1. gaseous V(NEtMe)3, name: tris(ethylmethylamido)vanadium: ωB97M-V//ωB97X-D3(BJ) (remark: not checked against measurements; spin-contaminated) IP_vert 6.54 eV
2. H* + Nb(CH<sub>3</sub>)<sub>3</sub>Cl<sub>2</sub>* → HCl* + Nb(CH<sub>3</sub>)<sub>3</sub>Cl* on Si-terminated NbSi<sub>2</sub>(10-12): harmonic transition-state theory on RPBE//rev-vdW-DF2 (remark: a lower path, on which other bonds change too, may exist) log₁₀(k<sub>1</sub>/s⁻¹), forward step, per site with θ = 1 for each adsorbed reactant, T = 200 °C -2.6, log₁₀(k<sub>1</sub>/s⁻¹), forward step, per site with θ = 1 for each adsorbed reactant, T = 300 °C 0.3, log₁₀(k<sub>1</sub>/s⁻¹), forward step, per site with θ = 1 for each adsorbed reactant, T = 400 °C 2.4, common logarithm of the rate constant of the back reaction in s⁻¹ per site, at 300 °C and unit coverages 0.8
3. wurtzite AlN alloyed with Sc at 33.3% of the cation sites, (0001) film at 0% biaxial strain, one quasi-random Al32Sc16N48 cell, lowest unconstrained path found for polarization reversal in 48 formula units: GGA-PBEsol (remark: not checked against measurements) ferroelectric switching barrier 59.9 meV per formula unit
4. attack of HF<sub>2</sub>⁻, accompanied by NH<sub>4</sub>⁺, that cleaves the Si–O bond of Si(OH)<sub>2</sub>F-OSi(OH)<sub>3</sub> (a molecular model of SiO<sub>2</sub>) in water, 3 further explicit waters, etchant at 1 mol/L, its parts already together, associative path: PBE0-D3(BJ)/SMD//B3LYP-D4 (remark: this method missed its lab check; in ωB97M-V/SMD it lies below a neighboring minimum, so is no barrier from that side) free energy of the second transition state (2 hydrogen transfers) with respect to the isolated reactants at 25 °C 35.9 kJ/mol
5. hydroxylated α-cristobalite SiO<sub>2</sub>(101) (single silanols, 4.9 OH/nm²), Zr atom (bonded to 4 F, and to 2 O of the surface) of intact adsorbed ZrF4, coverage 0.61 per nm²: PBEsol ΔSCF on r2SCAN+rVV10 geometries (remark: its lab check passed, but had no case like this; its calibration, in a metal, may not carry over; less sure for a transition metal in a compound) Zr 3d5/2 BE (vs. E<sub>vac</sub> of the adsorbate-free surface, one-point calibration to experiment) 188.83 eV
6. clean tungsten (110) surface, ordered monolayer of the sulfonic acid C12H26O3S (R-SO3H → RSO3* + ½ H2, R = dodecyl), 3.54 molecules per nm², 1 per cell: optB88-vdW on rev-vdW-DF2 geometries (remark: not checked against measurements; noisy by about 0.05 eV) bare-surface work function Φ<sub>0</sub> 5.06 eV
7. reaction Al(CH3)2(Cp)* → Al(CH3)2* + (Cp)* on Al/Ir-terminated IrAl(110): harmonic transition-state theory on rev-vdW-DF2 (remark: this method missed its lab check on barriers) log10 of the forward rate constant in s⁻¹ at 200 °C 7.5, log10 of the forward rate constant in s⁻¹ at 300 °C 8.6, log10 of the forward rate constant in s⁻¹ at 400 °C 9.4, common logarithm of the rate constant of the back reaction in s⁻¹ per site, at 300 °C and unit coverages 9.2, log10 of the fraction of gas-phase collisions with the surface that lead to reaction at 300 °C 0.0
8. amorphous Si<sub>3</sub>N<sub>4</sub>, surface groups: 4.3 NH<sub>2</sub>/nm² + 4.3 NH/nm², reaction N-H* + MoO2Cl2 → N-MoO2Cl* + HCl at a full inhibitor layer of pivalic acid (bound by tBuCOOH + NH2* → C5H9O2* + NH3; 3.4 per nm²), less one molecule per cell,, 1.16 nm² cell, gas at 10 Pa: transition-state theory on rev-vdW-DF2//r2SCAN+rVV10 (remark: not checked against measurements; its edge-sharing tetrahedra may be unusually reactive; one patch of a glass that a learned potential made; the slab has a lower form; with estimated vibrations) lg(r<sub>net</sub> / s⁻¹) per site, competing pathways excluded, T = 250 °C -7.0, lg(r<sub>net</sub> / s⁻¹) per site, competing pathways excluded, T = 400 °C -5.9, lg(r<sub>net</sub> / s⁻¹) per site, competing pathways excluded, T = 550 °C -5.1
9. monoclinic InGaZnO<sub>4</sub> (IGZO) (P2/m), substitutional P on the O site, with its cations ordered, on the O site with 3 In + 1 Zn neighbours at a mean 2.12 Å, net spin 0 μB at charge +7 and 1 μB at charge +6, in a metastable form at charge +7: HISS (remark: it has rearranged away from the named sites; one charge is never the lowest (negative U); an unsure charge correction; one vibration describes it poorly; from an extrapolated curve; such values missed their lab check) Huang–Rhys factor S for relaxation in charge state +6 from the geometry of charge state +7 89
10. Au adatom on freestanding monolayer 1T-PtSe<sub>2</sub>: r2SCAN+rVV10 (remark: not checked against measurements) neutral-state formation energy with face-centred cubic gold as the reference phase 2.25 eV
11. O-covered Mo(110) (0.50 ML, threefold sites, 2×1), C atom (bonded to 3 H and C; 2.9 Å above the adsorbate-free surface's top heavy atom) of intact adsorbed AlEt3, coverage 0.89 per nm²: r2SCAN on r2SCAN+rVV10 geometries (remark: at best metastable, as a reacted form is lower) ground-state q<sub>Bader</sub>(C) -0.01 e, final-state partial charge on C from Bader analysis, including the charge of the core hole -1.09 e, ΔN<sub>Bader</sub> of the adsorbate (core-hole state minus ground state, overestimates charge transfer) 0.33
12. the gas-phase ion-pair formation e⁻ + BEt3 → BEt2⁺ + C2H5⁻ + e⁻: CCSD(T)//ωB97X-D3(BJ) (remark: not checked against measurements) thermochemical threshold E<sub>th</sub>(0 K) 10.41 eV
13. gas-phase electron-impact dissociative ionization Ni(CO)<sub>3</sub>(NH<sub>3</sub>) + e⁻ → NH<sub>3</sub>⁺ + Ni(CO)<sub>3</sub> + 2e⁻: r2SCAN-D4//ωB97X-D3(BJ) (remark: not checked against measurements) thermochemical threshold E<sub>th</sub>(0 K) 10.73 eV
14. hydrogen-covered GaN(0001), reaction In(CH3)3(g) + H* → In(CH3)2* + CH4(g) (exchange with a surface group; the molecule's C atom bonds to the surface group's H atom, and the rest of the molecule stays on the surface) at a surface Ga atom, H on three top atoms in four, 1.05 nm² cell: transition-state theory on HSE06-D3(BJ)//r2SCAN+rVV10 (remark: not checked against measurements; other bonds change too) base-10 logarithm of the per-site rate (s⁻¹, per free site) of barrier crossing from the gas at 1 Torr and 700 °C -3.8, base-10 logarithm of the per-site rate (s⁻¹, per free site) of barrier crossing from the gas at 1 Torr and 900 °C -3.1, base-10 logarithm of the per-site rate (s⁻¹, per free site) of barrier crossing from the gas at 1 Torr and 1100 °C -2.5
15. Rh surface vacancy on Rh/Si-terminated B20-RhSi(100), ideal cut, lowest-energy termination: PBEsol + transition-state theory with r2SCAN vibrations (remark: the same calculation in r2SCAN missed its lab check on pure metals' adatoms) log10 of the single-defect diffusivity D in cm²/s at T = 300 °C along the slower of two orthogonal in-plane directions -23.9, log₁₀(δD_s in cm³/s) at 100 °C (slower of two orthogonal surface directions, stoichiometric crystal) -58.1, log₁₀(δD_s in cm³/s) at 300 °C (slower of two orthogonal surface directions, stoichiometric crystal) -40.8, log₁₀(δD_s in cm³/s) at 400 °C (slower of two orthogonal surface directions, stoichiometric crystal) -36.0
16. a free-standing (011) film of 8 cation layers cut from polar orthorhombic (Pca21) ZrO2, polar axis c, with 1 HF taken up on each face per 38 Å² cell: r2SCAN+rVV10 (remark: not checked against measurements; it may have no barrier to the lower form; only metastable) relaxation of the metal-layer spacing d_1,2 compared with the bulk crystal (first layer on the positive side of the polarization) -17.2 %, relaxation of the metal-layer spacing d_2,3 compared with the bulk crystal (first layer on the positive side of the polarization) 10.3 %, relaxation of the metal-layer spacing d_3,4 compared with the bulk crystal (first layer on the positive side of the polarization) -3.3 %, relaxation of the metal-layer spacing d_4,5 compared with the bulk crystal (first layer on the positive side of the polarization) 5.7 %, relaxation of the metal-layer spacing d_5,6 compared with the bulk crystal (first layer on the positive side of the polarization) -5.4 %, relaxation of the metal-layer spacing d_6,7 compared with the bulk crystal (first layer on the positive side of the polarization) 8.0 %
17. cubic ZrN (zirconium mononitride) (Fm-3m), free-standing (100) nanofilm (thickness 0.23 nm), 1 atomic layer: RPBE on rescaled r2SCAN geometries (remark: not checked against measurements) E − E<sub>bulk</sub> per atom at 0 K 1.073 eV atom⁻¹, surface excess energy based on nominal area at 0 K 1.61 J m⁻²
18. CH<sub>3</sub>C(O)NCH* + O* → CH<sub>3</sub>C(O)NC* + OH* on Ir(111): RPBE//rev-vdW-DF2 (remark: not checked against measurements) energy of reaction with all species adsorbed separately -0.24 eV
19. F-terminated amorphous HfO<sub>2</sub> (6.7 F nm⁻²), reaction MoF6 → MoF5* + F* (with one of the surface's O pulled off it and onto the Mo in the product's settled form), 1.19 nm² cell: rev-vdW-DF2//r2SCAN+rVV10 (remark: not checked against measurements; one patch of a glass that a learned potential made; the slab has a lower form) reaction energy before product desorption, relative to the separated reactants, with the surface annealed -1.87 eV
20. TiN(111) with F adsorbed at full coverage in the would-be N positions of the next layer, reaction F* + BuSH → SBu* + HF (BuSH = butanethiol), 0.93 nm² cell: optB88-vdW//r2SCAN+rVV10 (remark: not checked against measurements) reaction energy from the separated reactants to the adsorbed products -0.26 eV, overall reaction energy, separated reactants to separated products 0.08 eV, reaction energy for desorption of the gaseous product 0.34 eV
21. Si(111) terminated with one F per outermost Si atom, etch step (*Si)3Si• + HCl(g) → (*Si)3SiCl + H(g) (the dangling bond taking Cl from HCl), 1.15 nm² cell: HSE06-D3(BJ)//r2SCAN+rVV10 with a CCSD(T) cluster correction (remark: not checked against measurements) reactant adsorption energy before reaction (negative means binding) -0.22 eV, overall reaction energy, separated reactants to separated products 0.39 eV, reaction energy from the separated reactants to the adsorbed products, before desorption 0.38 eV, desorption energy of the gaseous reaction product 0.01 eV
22. Si(OEt)4 adsorbed on bare InP(110), coverage 0.68 per nm², intact: rev-vdW-DF2//r2SCAN+rVV10 (remark: the same calculation in r2SCAN+rVV10 missed its lab check) electronic adsorption energy ΔE<sub>ads</sub>, exothermic negative -1.17 eV
23. hexagonal Ti<sub>3</sub>SiC<sub>2</sub> (titanium silicocarbide) (P6<sub>3</sub>/mmc), vacancy-mediated Cu diffusion, on Si's site, paired with a vacancy of Si: optB86b-vdW on r2SCAN geometries (remark: the same calculation in r2SCAN missed its lab check; diffusion in real samples may be far faster) E<sub>a</sub> for diffusion, equilibrium c<sub>v</sub>, vs. bulk Si 3.13 eV
24. tetragonal Ca<sub>2</sub>Na<sub>2</sub>O<sub>10</sub>Ta<sub>3</sub> (I4/mmm), r2SCAN structure: r2SCAN+SOC ρλ along the a axis at constant λ 33.0 ×10⁻¹⁶ Ω m², ρ₀λ product along c (constant mean free path approximation) 8750 ×10⁻¹⁶ Ω m², resistivity scaling figure of merit ρλ (constant-λ approximation, from orientation-averaged σ) 49.5 ×10⁻¹⁶ Ω m²